Formula	System	Method	Remark	Shortest pseudocubic lattice parameter [Å]	Intermediate pseudo-cubic cell parameter [Å]	Largest of the three pseudocubic cell lengths [Å]
HfO<sub>2</sub>:Sr,W (3.12 and 3.12 cat%, respectively) in the monoclinic P21/c phase	stress-free, Hf<sub>30</sub>SrWO<sub>64</sub> SQS supercell, one configuration	r2SCAN	not checked against measurements	5.129	5.194	5.299
Be-doped polar orthorhombic ZrO<sub>2</sub> (Pca2₁) with Be on 3.12% of cation sites and charge-compensating vacancies on 1.56% of O sites	coherent with the (111) plane of the polar phase at -2% biaxial strain, in its own most stable orientation, one SQS supercell (Zr<sub>31</sub>BeO<sub>63</sub>)	r²SCAN+rVV10	not checked against measurements	5.029	5.039	5.227
HfO<sub>2</sub>, tetragonal, S.G. P42/nmc, cation sites 3.12% Y and 3.12% P	stress-free, Hf<sub>30</sub>YPO<sub>64</sub> SQS supercell, one configuration	HSE06	not checked against measurements; the tetragonal cell is distorted, and is tetragonal only on average	5.073	5.080	5.194
Ga-doped polar orthorhombic ZrO<sub>2</sub> (Pca2₁) with Ga on 6.25% of cation sites and charge-compensating vacancies on 1.56% of O sites	coherent with the (111) plane of the polar phase at -1% biaxial strain, in its own most stable orientation, one SQS supercell (Zr<sub>30</sub>Ga<sub>2</sub>O<sub>63</sub>)	r²SCAN+rVV10	not checked against measurements; the best-oriented polar phase is strongly distorted	5.045	5.070	5.252
orthorhombic Hf<sub>0.5</sub>Zr<sub>0.5</sub>O<sub>2</sub> (space group Pbca, antipolar)	coherent with the (011) plane of the polar phase at +2% biaxial strain, in its own most stable orientation, one SQS supercell (Hf<sub>16</sub>Zr<sub>16</sub>O<sub>64</sub>)	LDA	not checked against measurements	4.972	5.035	5.302
Ca:ZrO<sub>2</sub> in the antipolar Pbca phase, 6.25 cation% Ca, with compensating V_O on 3.12% of O sites	coherent with the (001) plane of the polar phase at 0% biaxial strain, in its own most stable orientation, one SQS supercell (Zr<sub>30</sub>Ca<sub>2</sub>O<sub>62</sub>)	r²SCAN+rVV10	not checked against measurements	5.091	5.122	5.221
polar orthorhombic HfO<sub>2</sub> (S.G. 29, Pca21), 3.12% O site vacancies, uncompensated	in-plane lattice fixed to that of the (001)-oriented polar phase under +2% biaxial strain, own lowest-energy orientation, Hf<sub>32</sub>O<sub>62</sub> supercell	r2SCAN	not checked against measurements	4.967	5.128	5.350
scandium- and phosphorus-codoped HfO<sub>2</sub>, space group Pbcn (No. 60), cation-site fractions 6.25% Sc and 6.25% P	stress-free, Hf<sub>28</sub>Sc<sub>2</sub>P<sub>2</sub>O<sub>64</sub> SQS supercell, one configuration	r2SCAN	not checked against measurements	4.868	5.150	5.656
antipolar Pbca phase of HfO<sub>2</sub> with Mg and Nb substituted on 3.12% and 6.25% of the cation sites, respectively	stress-free, Hf<sub>29</sub>Nb<sub>2</sub>MgO<sub>64</sub> SQS supercell, one configuration	PBEsol	not checked against measurements	4.978	5.037	5.208
Sn-doped orthorhombic Pbcn Hf<sub>0.5</sub>Zr<sub>0.5</sub>O<sub>2</sub> with 6.25% of cation sites doped	coherent with the (001) plane of the polar phase at -2% biaxial strain, in its own most stable orientation, one SQS supercell (Hf<sub>15</sub>Zr<sub>15</sub>Sn<sub>2</sub>O<sub>64</sub>)	PBEsol	not checked against measurements	4.932	5.143	5.716
Ho-doped tetragonal (P42/nmc) HfO<sub>2</sub> with Ho on 18.8% of cation sites and compensating vacancies on 4.69% of O sites	stress-free, Hf<sub>26</sub>Ho<sub>6</sub>O<sub>61</sub> SQS supercell, one configuration	r²SCAN+rVV10	not checked against measurements; the tetragonal cell is distorted, and is tetragonal only on average; nearer to cubic than to tetragonal	5.106	5.115	5.138
antipolar orthorhombic (Pbca) HfO2 with Be on 3.12% of the cation sites and compensating vacancies on 1.56% of the O sites	clamped to the polar phase's (001) plane at 0% biaxial strain, in its own lowest orientation, one quasi-random Hf31BeO63 cell	PBEsol	not checked against measurements	5.000	5.033	5.229
Ti-doped orthorhombic Pbcn Hf<sub>0.75</sub>Zr<sub>0.25</sub>O<sub>2</sub> with 3.12% of cation sites doped	stress-free, Hf<sub>23</sub>Zr<sub>8</sub>TiO<sub>64</sub> SQS supercell, one configuration	r2SCAN	not checked against measurements	4.915	5.214	5.729
Al-doped tetragonal (P42/nmc) ZrO<sub>2</sub> with Al on 12.5% of cation sites and compensating vacancies on 3.12% of O sites	coherent with the (111) plane of the polar phase at -2% biaxial strain, in its own most stable orientation, one SQS supercell (Zr<sub>28</sub>Al<sub>4</sub>O<sub>62</sub>)	LDA	not checked against measurements; the tetragonal cell is distorted, and is tetragonal only on average	4.992	5.027	5.086
tetragonal (P42/nmc) Hf0.5Zr0.5O2 with N on 3.12% of the anion sites and compensating vacancies on 1.56% of the O sites	clamped to the polar phase's (111) plane at -2% biaxial strain, in its own lowest orientation, one quasi-random Hf16Zr16O61N2 cell	r2SCAN	not checked against measurements; the tetragonal cell has distorted in this method	5.145	5.160	5.241
Gd-doped polar orthorhombic HfO<sub>2</sub> (Pca2₁) with Gd on 6.25% of cation sites and charge-compensating vacancies on 1.56% of O sites	coherent with the (001) plane of the polar phase at 0% biaxial strain, in its own most stable orientation, one SQS supercell (Hf<sub>30</sub>Gd<sub>2</sub>O<sub>63</sub>)	LDA	not checked against measurements	4.996	5.029	5.199
Hf<sub>0.5</sub>Zr<sub>0.5</sub>O<sub>2</sub> (polar orthorhombic, No. 29) doped with Al and Ta on 6.25% and 6.25% of the cation sites respectively	coherent with the (001) plane of the polar phase at -2% biaxial strain, in its own most stable orientation, one SQS supercell (Hf<sub>14</sub>Zr<sub>14</sub>Al<sub>2</sub>Ta<sub>2</sub>O<sub>64</sub>)	r²SCAN+rVV10	not checked against measurements	4.898	5.147	5.264
Ho-doped tetragonal (P42/nmc) HfO<sub>2</sub> with Ho on 6.25% of cation sites and compensating vacancies on 1.56% of O sites	stress-free, Hf<sub>30</sub>Ho<sub>2</sub>O<sub>63</sub> SQS supercell, one configuration	PBEsol	not checked against measurements	5.062	5.070	5.146
antipolar orthorhombic (Pbca) Hf0.5Zr0.5O2 with Al on 6.25% of the cation sites, Ti on 3.12% of the cation sites and compensating vacancies on 1.56% of the O sites	stress-free, one quasi-random Zr15Hf14Al2TiO63 cell	r²SCAN+rVV10	not checked against measurements	4.992	5.032	5.206
La:HfO<sub>2</sub> in the antipolar Pbca phase, 12.5 cation% La, with compensating V_O on 3.12% of O sites	coherent with the (111) plane of the polar phase at +2% biaxial strain, in its own most stable orientation, one SQS supercell (Hf<sub>28</sub>La<sub>4</sub>O<sub>62</sub>)	PBEsol	not checked against measurements	5.107	5.178	5.293
Tm:HfO<sub>2</sub> in the non-polar Pbcn phase, with Tm on 6.25% of cation sites and compensating V_O on 1.56% of O sites	stress-free, Hf<sub>30</sub>Tm<sub>2</sub>O<sub>63</sub> SQS supercell, one configuration	r²SCAN+rVV10	not checked against measurements	4.950	5.202	5.659
t-phase (P42/nmc) ZrO<sub>2</sub> with Sr dopants on 3.12% of cation sites and both compensating (1.56%) and uncompensated (3.12%) vacancies on the O sublattice	stress-free, Zr<sub>31</sub>SrO<sub>61</sub> SQS supercell, one configuration	LDA	not checked against measurements	5.045	5.049	5.103
Er:ZrO<sub>2</sub> in the antipolar Pbca phase, 6.25 cation% Er, with compensating V_O on 1.56% of O sites	coherent with the (001) plane of the polar phase at +2% biaxial strain, in its own most stable orientation, one SQS supercell (Zr<sub>30</sub>Er<sub>2</sub>O<sub>63</sub>)	r2SCAN	not checked against measurements	4.985	5.188	5.400
Sr-doped polar orthorhombic ZrO<sub>2</sub> (Pca2₁) with Sr on 6.25% of cation sites and charge-compensating vacancies on 3.12% of O sites	coherent with the (111) plane of the polar phase at 0% biaxial strain, in its own most stable orientation, one SQS supercell (Zr<sub>30</sub>Sr<sub>2</sub>O<sub>62</sub>)	PBEsol	not checked against measurements	5.057	5.123	5.277
antipolar orthorhombic (Pbca) ZrO2 with Ba on 3.12% of the cation sites and Nb on 6.25% of the cation sites	stress-free, one quasi-random Zr29Nb2BaO64 cell	r2SCAN	not checked against measurements	5.059	5.118	5.283
antipolar Pbca phase of HfO<sub>2</sub> with Y and Ta substituted on 6.25% and 6.25% of the cation sites, respectively	coherent with the (001) plane of the polar phase at 0% biaxial strain, in its own most stable orientation, one SQS supercell (Hf<sub>28</sub>Y<sub>2</sub>Ta<sub>2</sub>O<sub>64</sub>)	r²SCAN+rVV10	not checked against measurements	5.008	5.030	5.239
polar orthorhombic (Pca21) ZrO2 with La on 12.5% of the cation sites and compensating vacancies on 3.12% of the O sites	clamped to the polar phase's (001) plane at +2% biaxial strain, in its own lowest orientation, one quasi-random Zr28La4O62 cell	r2SCAN	not checked against measurements; the best-oriented polar phase is strongly distorted	5.106	5.253	5.401
non-polar orthorhombic (Pbcn) HfO2 with N on 3.12% of the anion sites and F on 3.12% of the anion sites	Hf<sub>32</sub>O<sub>60</sub>N<sub>2</sub>F<sub>2</sub> supercell, cell shape and volume relaxed to zero stress	r2SCAN	not checked against measurements	4.919	5.229	5.733
antipolar orthorhombic (Pbca) ZrO2 with Sn on 6.25% of the cation sites	clamped to the polar phase's (111) plane at 0% biaxial strain, in its own lowest orientation, one quasi-random Zr30Sn2O64 cell	LDA	not checked against measurements	4.996	5.033	5.212
monoclinic (P21/c) HfO2 with Ba on 6.25% of the cation sites and W on 6.25% of the cation sites	stress-free, one quasi-random Hf28Ba2W2O64 cell	r2SCAN	not checked against measurements	5.160	5.195	5.424
polar orthorhombic (Pca21) Hf0.5Zr0.5O2 with Ca on 6.25% of the cation sites and compensating vacancies on 3.12% of the O sites	clamped to the polar phase's (001) plane at +2% biaxial strain, in its own lowest orientation, one quasi-random Hf15Zr15Ca2O62 cell	PBEsol	not checked against measurements	4.986	5.140	5.354
Mg:ZrO<sub>2</sub> in the antipolar Pbca phase, 6.25 cation% Mg, with compensating V_O on 3.12% of O sites	coherent with the (111) plane of the polar phase at +2% biaxial strain, in its own most stable orientation, one SQS supercell (Zr<sub>30</sub>Mg<sub>2</sub>O<sub>62</sub>)	PBEsol	not checked against measurements	5.079	5.158	5.248